Calculated properties

| Formula | Space group | System | Theory | Result |
|---|---|---|---|---|
| MgVN₂ | R3̄m, #166 | (101̄0) slab, 5.8 Å thick layer | mBEEF | density of states within about 0.2 eV of the Fermi level 0.138 states/eV per atom; spin polarisation near the Fermi level 74.63 %; largest spin moment on one atom 1.874 μB |
| full-Heusler HfNi₂Sn | - | - | r²SCAN+rVV10 | density of states within about 0.2 eV of the Fermi level 0.490 states/eV per atom; mean Fermi velocity 4.208 10⁵ m/s |
| Zr₆RuIn | R3̄, #148 | - | HSE06 | density of states within about 0.2 eV of the Fermi level 0.821 states/eV per atom |
| Fe₇GaAl₄ | P3̄m1, #164 | (101̄0) slab, 3.5 Å thick layer | PBEsol+SOC | density of states within about 0.2 eV of the Fermi level 0.844 states/eV per atom; largest spin moment on one atom 2.457 μB; largest orbital moment on one atom, in size 0.066 μB |